DFT results

Ta3GeSi5 (space group C2), (001) surface, 13.3 Å film / PBEsol (remark: doubtful: it includes the strain energy of another functional's geometry) / surface energy: 2.62 J m-2
orthorhombic MgZn3O4 (space group Amm2, orthorhombic), (010)-oriented surface, 7.9 Å film / PET-OMat-S+D3(BJ) (machine-learned potential) / surface energy: 2.78 J m-2
monoclinic TaGaAs (space group C2, monoclinic), (001)-oriented surface, 11.3 Å film / LDA (remark: doubtful: it includes the strain energy of another functional's geometry) / surface energy: 1.93 J m-2
orthorhombic HfNbC2 (space group Pmmn, orthorhombic), (010)-oriented surface, 9.1 Å film / r2SCAN (remark: doubtful: it includes the strain energy of another functional's geometry) / surface energy: 1.59 J m-2
orthorhombic NiSi (space group Pnma, orthorhombic), (001)-oriented surface, 11.3 Å film / PBE / surface energy: 1.90 J m-2
orthorhombic Si2As2O (space group Cmc21, orthorhombic), (010)-oriented surface, 9.5 Å film / MACE-MPA-0 (machine-learned potential) / surface energy: 0.58 J m-2
orthorhombic InGaN2 (space group Pmn21, orthorhombic), (100)-oriented surface, 10.2 Å film / PET-OMat-S (machine-learned potential) / surface energy: 1.24 J m-2
low cristobalite (SiO2), (100)-oriented surface, 5.0 Å film / Vashishta (force field) (remark: doubtful: this method may have relaxed the cell to another structure than the given one) / surface energy: 0.44 J m-2; vs expt.: SiO2 (amorphous): mean surface energy 0.259 J/m² (296 K, surface enthalpy, dried precipitated silica gel, heat of solution calorimetry)
cubic Zn (space group Fm-3m, cubic), (001)-oriented surface, 9.6 Å film / PBE (remark: doubtful: it includes the strain energy of another functional's geometry) / surface energy: 0.78 J m-2; vs expt.: Zn (P63/mmc): mean surface energy 0.83 J/m² (solid at melting point)
IrPtGeSi (space group P21/m), (010) surface, 5.5 Å film / PBE / surface energy: 1.58 J m-2
GeSiO4 (space group P21/c), (001) surface, 7.0 Å film / PBEsol / surface energy: 1.80 J m-2
HgCdSTe (space group R3m), (11-20) surface, 4.4 Å film / PBE / surface energy: 0.11 J m-2